DFT results

Calculations on the (001) surface of MgTe (space group Fm-3m) (11.9 Å film) with TPSS yield a VBM depth below vacuum of 5.07 eV.

Calculations on the (001) surface of GeSiO4 (space group P-421m) (16.7 Å film) with HSE yield a VBM depth below vacuum of 7.68 eV.

Calculations on the (0001) surface of Al2O3 (space group P3121) (5.5 Å film) with HSE06@PBE yield a VBM depth below vacuum of 8.25 eV.

Calculations on the MgCd2SeTe2 (010) surface (space group Cm) (d_slab = 4.5 Å) with HSE06@PBE yield a VBM depth below vacuum of 6.22 eV.